Task: estimate the PET-OMat-S (machine-learned potential) result for monoclinic La3YAu4Si4 (C2/m, no. 12).
Answer: lowest optical phonon at the zone centre (negative if imaginary) 12.56 cm⁻¹